Computed values

Crystal & System & Method & Remark & Result \\
\hline
zinc-blende SiC (3C, F-43m) with 6.25% Te substitution on the Si sublattice (3.0×10²¹ dopants/cm³) & neutral dopants in a periodic supercell, undoped r2SCAN lattice parameters, without SOC & TASK on r2SCAN geometries & the same calculation in HSE06 missed its lab check & calculated band gap change of the undoped host at the same electron concentration in a jellium background -0.166 eV; optical effective mass of the undoped host with the same number of electrons added in a jellium background 0.426 mₑ; intraband plasma frequency of the pure host at equal electron doping with a homogeneous neutralizing background 4.43 eV \\
InGaZnO4:Y (R3m, 25% substitution on the Zn site, [Y] = 3.1×10²¹ cm⁻³) & Ga/Zn layer-ordered crystal, periodic neutral dopants, pristine r2SCAN cell, no SOC & r2SCAN meta-GGA & the same calculation in HSE06 missed its lab check & calculated band gap change of the undoped host at the same electron concentration in a jellium background -0.003 eV; increase in the absorption threshold energy on adding the same number of electrons to the undoped host in jellium 1.999 eV; optical effective mass of the undoped host with the same number of electrons added in a jellium background 0.656 mₑ; intraband plasma frequency of the pure host at equal electron doping with a homogeneous neutralizing background 2.54 eV \\
zirconium-doped β-Ga2O3 (C2/m) at a doping level of 6.3×10²⁰ cm⁻³ (1.67% of the gallium sites) & periodically repeated neutral dopants, site with 6 O neighbors, r2SCAN lattice constants of the pristine host, no SOC & LAK on r2SCAN geometries & the same calculation in HSE06 missed its lab check & calculated band gap change of the undoped host at the same electron concentration in a jellium background -0.003 eV; increase in the absorption threshold energy on adding the same number of electrons to the undoped host in jellium 0.826 eV; optical effective mass of the undoped host with the same number of electrons added in a jellium background 0.393 mₑ; intraband plasma frequency of the pure host at equal electron doping with a homogeneous neutralizing background 1.49 eV \\
tetragonal SnO2 (P42/mnm) with 2.08% of the O atoms replaced by Br (1.1×10²¹ cm⁻³) & periodic array of neutral dopants, at the undoped r2SCAN lattice, site symmetry m, no spin-orbit coupling & LAK on r2SCAN geometries & the same calculation in HSE06 missed its lab check; another form is close in energy, and other methods may prefer it & calculated band gap change of the undoped host at the same electron concentration in a jellium background -0.002 eV; increase in the absorption threshold energy on adding the same number of electrons to the undoped host in jellium 1.446 eV; optical effective mass of the undoped host with the same number of electrons added in a jellium background 0.407 mₑ; intraband plasma frequency of the pure host at equal electron doping with a homogeneous neutralizing background 1.97 eV \\
B-doped Si3Ge (P-4m2, 1.5×10²¹ cm⁻³, 12.5% of Ge sites substituted) & periodically doped ordered alloy, neutral impurities, r2SCAN cell parameters from before doping, excluding SOC & LAK on r2SCAN geometries & the same calculation in HSE06 missed its lab check & calculated Δ(EC − EV) of the pristine host with the same density p of jellium-compensated holes 0.030 eV; optical effective mass of the undoped host with the same number of holes in a jellium background 0.391 mₑ; bare plasma energy of the undoped host with the same number of holes in jellium 2.31 eV \\
ZnO (space group P63mc) doped with 1.2×10²¹ cm⁻³ La (2.78% of the Zn sublattice) & neutral dopants in a periodic supercell, undoped r2SCAN lattice parameters, without SOC & LAK on r2SCAN geometries & the same calculation in HSE06 missed its lab check & calculated band gap change of the undoped host at the same electron concentration in a jellium background -0.009 eV; increase in the absorption threshold energy on adding the same number of electrons to the undoped host in jellium 1.313 eV; optical effective mass of the undoped host with the same number of electrons added in a jellium background 0.469 mₑ; intraband plasma frequency of the pure host at equal electron doping with a homogeneous neutralizing background 1.86 eV \\
InGaZnO4:Ge (R3m, 11.1% substitution on the In site, [Ge] = 1.4×10²¹ cm⁻³) & Ga/Zn layer-ordered crystal, periodic neutral dopants, pristine r2SCAN cell, no SOC & LAK on r2SCAN geometries & the same calculation in HSE06 missed its lab check & calculated band gap change of the undoped host at the same electron concentration in a jellium background 0.017 eV; increase in the absorption threshold energy on adding the same number of electrons to the undoped host in jellium 1.343 eV; optical effective mass of the undoped host with the same number of electrons added in a jellium background 0.465 mₑ; intraband plasma frequency of the pure host at equal electron doping with a homogeneous neutralizing background 2.01 eV \\
GaAs (F-43m) at a substitutional Se doping level of 3.4×10²⁰ cm⁻³ (As-site dopant fraction x = 1.56%) & neutral dopants in a periodic supercell, undoped r2SCAN lattice parameters, without SOC & r2SCAN meta-GGA & the same calculation in HSE06 missed its lab check & calculated band gap change of the undoped host at the same electron concentration in a jellium background -0.002 eV \\
Sb-doped Si3Ge (P-4m2, 1.5×10²¹ cm⁻³, 12.5% of Ge sites substituted) & periodically doped ordered alloy, neutral impurities, r2SCAN cell parameters from before doping, excluding SOC & HSE06 on r2SCAN geometries & this method missed its lab check & calculated band gap change of the undoped host at the same electron concentration in a jellium background -0.058 eV \\
GaN (P63mc) with Be on 1.39% of the Ga sites (6.1×10²⁰ cm⁻³) & periodic array of neutral dopants, at the undoped r2SCAN lattice, no spin-orbit coupling & r2SCAN meta-GGA & the same calculation in HSE06 missed its lab check & calculated Δ(EC − EV) of the pristine host with the same density p of jellium-compensated holes 0.015 eV; increase in the optical gap ΔEg,opt (undoped host, equal hole density in jellium) 0.186 eV; optical effective mass of the undoped host with the same number of holes in a jellium background 1.48 mₑ; bare plasma energy of the undoped host with the same number of holes in jellium 0.754 eV \\
SiGe (F-43m) with Sb on 0.926% of the Ge sites (2.2×10²⁰ cm⁻³) & ordered alloy, periodic array of neutral dopants, at the undoped r2SCAN lattice, no spin-orbit coupling & TASK on r2SCAN geometries & the same calculation in HSE06 missed its lab check & calculated band gap change of the undoped host at the same electron concentration in a jellium background -0.008 eV; optical effective mass of the undoped host with the same number of electrons added in a jellium background 0.306 mₑ; intraband plasma frequency of the pure host at equal electron doping with a homogeneous neutralizing background 0.989 eV \\
zinc-blende SiC (3C, F-43m) with 3.7% Bi substitution on the Si sublattice (1.8×10²¹ dopants/cm³) & neutral dopants in a periodic supercell, undoped r2SCAN lattice parameters, without SOC & r2SCAN meta-GGA & the same calculation in HSE06 missed its lab check & calculated band gap change of the undoped host at the same electron concentration in a jellium background -0.016 eV; optical effective mass of the undoped host with the same number of electrons added in a jellium background 0.380 mₑ; intraband plasma frequency of the pure host at equal electron doping with a homogeneous neutralizing background 2.55 eV \\
InP (space group F-43m) doped with Si to 1.2×10²¹ cm⁻³ (6.25% substitution of In) & regular array of uncharged dopant atoms, r2SCAN+rVV10-optimized cell of the undoped host, spin-orbit effects omitted & LAK on r2SCAN geometries & the same calculation in HSE06 missed its lab check & calculated band gap change of the undoped host at the same electron concentration in a jellium background -0.007 eV \\
SiGe (F-43m) at a substitutional Bi doping level of 7.3×10²⁰ cm⁻³ (Si-site dopant fraction x = 3.12%) & periodically doped ordered alloy, neutral impurities, r2SCAN cell parameters from before doping, excluding SOC & LAK on r2SCAN geometries & the same calculation in HSE06 missed its lab check & calculated band gap change of the undoped host at the same electron concentration in a jellium background -0.003 eV; optical effective mass of the undoped host with the same number of electrons added in a jellium background 0.376 mₑ; intraband plasma frequency of the pure host at equal electron doping with a homogeneous neutralizing background 1.64 eV \\
ZnO (P63mc) with Sc on 2.78% of the Zn sites (1.2×10²¹ cm⁻³) & periodic array of neutral dopants, at the undoped r2SCAN lattice, no spin-orbit coupling & LAK on r2SCAN geometries & the same calculation in HSE06 missed its lab check & calculated band gap change of the undoped host at the same electron concentration in a jellium background -0.009 eV; increase in the absorption threshold energy on adding the same number of electrons to the undoped host in jellium 1.313 eV; optical effective mass of the undoped host with the same number of electrons added in a jellium background 0.469 mₑ; intraband plasma frequency of the pure host at equal electron doping with a homogeneous neutralizing background 1.86 eV \\
3C-SiC (F-43m) with Bi on 6.25% of the C sites (3.0×10²¹ cm⁻³) & periodic array of neutral dopants, at the undoped r2SCAN lattice, no spin-orbit coupling & r2SCAN meta-GGA & the same calculation in HSE06 missed its lab check & calculated band gap change of the undoped host at the same electron concentration in a jellium background -0.027 eV; optical effective mass of the undoped host with the same number of electrons added in a jellium background 0.411 mₑ; intraband plasma frequency of the pure host at equal electron doping with a homogeneous neutralizing background 3.18 eV \\
InAs (space group F-43m) doped with Si to 1.1×10²¹ cm⁻³ (6.25% substitution of In) & regular array of uncharged dopant atoms, r2SCAN+rVV10-optimized cell of the undoped host, spin-orbit effects omitted & HSE06 on r2SCAN geometries & this method missed its lab check & calculated band gap change of the undoped host at the same electron concentration in a jellium background -0.055 eV \\
Ga-doped Ge (Fd-3m, 2.0×10²⁰ cm⁻³, 0.463 at.% substitutional Ga) & regularly spaced neutral dopants, constrained to the pristine r2SCAN cell, no SO coupling, CBM assigned to the L point & LAK on r2SCAN geometries & the same calculation in HSE06 missed its lab check & calculated Δ(EC − EV) of the pristine host with the same density p of jellium-compensated holes 0.001 eV; increase in the optical gap ΔEg,opt (undoped host, equal hole density in jellium) 0.282 eV; optical effective mass of the undoped host with the same number of holes in a jellium background 0.268 mₑ; bare plasma energy of the undoped host with the same number of holes in jellium 1.02 eV \\
InGaZnO4 (R3m) with Nb on 25% of the Zn sites (3.1×10²¹ cm⁻³) & crystal with Ga and Zn in separate layers, periodic array of neutral dopants, at the undoped r2SCAN lattice, no spin-orbit coupling & TASK on r2SCAN geometries & the same calculation in HSE06 missed its lab check & calculated band gap change of the undoped host at the same electron concentration in a jellium background -0.074 eV; increase in the absorption threshold energy on adding the same number of electrons to the undoped host in jellium 1.866 eV; optical effective mass of the undoped host with the same number of electrons added in a jellium background 0.649 mₑ; intraband plasma frequency of the pure host at equal electron doping with a homogeneous neutralizing background 2.55 eV \\
In2O3 (Ia-3) with Nb on 6.25% of the In sites (1.9×10²¹ cm⁻³) & periodic array of neutral dopants, site beside 6 O, at the undoped r2SCAN lattice, site symmetry 2, no spin-orbit coupling & HSE06 on r2SCAN geometries & this method missed its lab check; another form is close in energy, and other methods may prefer it & calculated band gap change of the undoped host at the same electron concentration in a jellium background -0.203 eV; increase in the absorption threshold energy on adding the same number of electrons to the undoped host in jellium 1.597 eV; optical effective mass of the undoped host with the same number of electrons added in a jellium background 0.428 mₑ; intraband plasma frequency of the pure host at equal electron doping with a homogeneous neutralizing background 2.48 eV \\
Si3Ge in the P-4m2 structure with 2.08% substitution of Ge by Sb (2.5×10²⁰ cm⁻³) & periodically doped ordered alloy, neutral impurities, r2SCAN cell parameters from before doping, excluding SOC & r2SCAN meta-GGA & the same calculation in HSE06 missed its lab check & calculated band gap change of the undoped host at the same electron concentration in a jellium background 0.000 eV \\
ZnO (space group P63mc) doped with 1.2×10²¹ cm⁻³ Si (2.78% of the Zn sublattice) & neutral dopants in a periodic supercell, undoped r2SCAN lattice parameters, without SOC & r2SCAN meta-GGA & the same calculation in HSE06 missed its lab check & calculated band gap change of the undoped host at the same electron concentration in a jellium background -0.050 eV; increase in the absorption threshold energy on adding the same number of electrons to the undoped host in jellium 1.854 eV; optical effective mass of the undoped host with the same number of electrons added in a jellium background 0.565 mₑ; intraband plasma frequency of the pure host at equal electron doping with a homogeneous neutralizing background 2.40 eV \\
2H-WS2 (P63/mmc) with As on 1% of the S sites (3.7×10²⁰ cm⁻³) & bulk layered crystal, periodic array of neutral dopants, at the undoped r2SCAN+rVV10 lattice, no spin-orbit coupling & r2SCAN on r2SCAN+rVV10 geometries & the same calculation in HSE06 missed its lab check & calculated Δ(EC − EV) of the pristine host with the same density p of jellium-compensated holes 0.005 eV; optical effective mass of the undoped host with the same number of holes in a jellium background 0.713 mₑ; bare plasma energy of the undoped host with the same number of holes in jellium 0.843 eV \\
Si-doped In2O3 (Ia-3, 6.25% of In sites substituted, 1.9×10²¹ cm⁻³) & ordered array of neutral impurities, 6 nearest-neighbor O, pure host's r2SCAN lattice, local symmetry -3, spin-orbit coupling neglected & LAK on r2SCAN geometries & the same calculation in HSE06 missed its lab check; another form is close in energy, and other methods may prefer it & calculated band gap change of the undoped host at the same electron concentration in a jellium background -0.014 eV; increase in the absorption threshold energy on adding the same number of electrons to the undoped host in jellium 1.671 eV; optical effective mass of the undoped host with the same number of electrons added in a jellium background 0.462 mₑ; intraband plasma frequency of the pure host at equal electron doping with a homogeneous neutralizing background 2.39 eV \\
7.6×10²⁰ cm⁻³ N-doped SiC (polytype 3C, F-43m, C-site dopant fraction 1.56%) & neutral dopants in a periodic supercell, undoped r2SCAN lattice parameters, without SOC & LAK on r2SCAN geometries & the same calculation in HSE06 missed its lab check & calculated band gap change of the undoped host at the same electron concentration in a jellium background -0.025 eV; optical effective mass of the undoped host with the same number of electrons added in a jellium background 0.350 mₑ; intraband plasma frequency of the pure host at equal electron doping with a homogeneous neutralizing background 1.72 eV \\
P63mc 4H-SiC with 2.78% N occupancy of the C sublattice (1.3×10²¹ cm⁻³) & neutral dopant in a periodic supercell, hexagonal site with 4 Si neighbors, undoped r2SCAN lattice parameters, 3m site symmetry, without SOC & TASK on r2SCAN geometries & the same calculation in HSE06 missed its lab check; another form is close in energy, and other methods may prefer it & calculated band gap change of the undoped host at the same electron concentration in a jellium background -0.035 eV; optical effective mass of the undoped host with the same number of electrons added in a jellium background 0.427 mₑ; intraband plasma frequency of the pure host at equal electron doping with a homogeneous neutralizing background 2.08 eV \\
InP (F-43m) at a substitutional Mg doping level of 7.3×10²⁰ cm⁻³ (In-site dopant fraction x = 3.7%) & regular array of uncharged dopant atoms, r2SCAN+rVV10-optimized cell of the undoped host, spin-orbit effects omitted & r2SCAN meta-GGA & the same calculation in HSE06 missed its lab check & calculated Δ(EC − EV) of the pristine host with the same density p of jellium-compensated holes 0.014 eV; increase in the optical gap ΔEg,opt (undoped host, equal hole density in jellium) 0.373 eV; optical effective mass of the undoped host with the same number of holes in a jellium background 0.520 mₑ; bare plasma energy of the undoped host with the same number of holes in jellium 1.39 eV \\
Zr-doped In2O3 (Ia-3, 6.25% of In sites substituted, 1.9×10²¹ cm⁻³) & ordered array of neutral impurities, 6 nearest-neighbor O, pure host's r2SCAN lattice, local symmetry 2, spin-orbit coupling neglected & LAK on r2SCAN geometries & the same calculation in HSE06 missed its lab check; another form is close in energy, and other methods may prefer it & calculated band gap change of the undoped host at the same electron concentration in a jellium background -0.014 eV; increase in the absorption threshold energy on adding the same number of electrons to the undoped host in jellium 1.671 eV; optical effective mass of the undoped host with the same number of electrons added in a jellium background 0.462 mₑ; intraband plasma frequency of the pure host at equal electron doping with a homogeneous neutralizing background 2.39 eV \\
tetragonal SnO2 (P42/mnm) with 2.08% of the O atoms replaced by Cl (1.1×10²¹ cm⁻³) & neutral dopants in a periodic supercell, undoped r2SCAN lattice parameters, C2v site symmetry, without SOC & r2SCAN meta-GGA & the same calculation in HSE06 missed its lab check; another form is close in energy, and other methods may prefer it & calculated band gap change of the undoped host at the same electron concentration in a jellium background -0.007 eV; increase in the absorption threshold energy on adding the same number of electrons to the undoped host in jellium 1.483 eV; optical effective mass of the undoped host with the same number of electrons added in a jellium background 0.405 mₑ; intraband plasma frequency of the pure host at equal electron doping with a homogeneous neutralizing background 1.98 eV \\
InAs (F-43m) with Be on 3.7% of the In sites (6.6×10²⁰ cm⁻³) & periodic array of neutral dopants, at the undoped r2SCAN+rVV10 lattice, no spin-orbit coupling & r2SCAN meta-GGA & the same calculation in HSE06 missed its lab check & calculated Δ(EC − EV) of the pristine host with the same density p of jellium-compensated holes 0.012 eV; increase in the optical gap ΔEg,opt (undoped host, equal hole density in jellium) 0.442 eV; optical effective mass of the undoped host with the same number of holes in a jellium background 0.482 mₑ; bare plasma energy of the undoped host with the same number of holes in jellium 1.37 eV \\
heavily Te-doped GaN (P6₃mc) at a doping level of 9.2×10²⁰ cm⁻³ (2.08% of N replaced) & neutral dopants in a periodic supercell, undoped r2SCAN lattice parameters, without SOC & TASK on r2SCAN geometries & the same calculation in HSE06 missed its lab check & calculated band gap change of the undoped host at the same electron concentration in a jellium background -0.034 eV; increase in the absorption threshold energy on adding the same number of electrons to the undoped host in jellium 1.285 eV; optical effective mass of the undoped host with the same number of electrons added in a jellium background 0.405 mₑ; intraband plasma frequency of the pure host at equal electron doping with a homogeneous neutralizing background 1.76 eV \\
GaN (space group P63mc) doped with 2.7×10²¹ cm⁻³ Mg (6.25% of the Ga sublattice) & neutral dopants in a periodic supercell, undoped r2SCAN lattice parameters, without SOC & r2SCAN meta-GGA & the same calculation in HSE06 missed its lab check & calculated Δ(EC − EV) of the pristine host with the same density p of jellium-compensated holes 0.066 eV; increase in the optical gap ΔEg,opt (undoped host, equal hole density in jellium) 0.554 eV; optical effective mass of the undoped host with the same number of holes in a jellium background 1.45 mₑ; bare plasma energy of the undoped host with the same number of holes in jellium 1.61 eV \\